Br5Cs6 (space group C2/m, #12) was studied in r2SCAN+rVV10, where its number of interstitial electrons per formula unit equals 0.40.